## BaF4Pd(112) [I4/mcm, #140], outermost layer F, subsurface 2 F
r2SCAN results
surface energy: 0.57 J m-2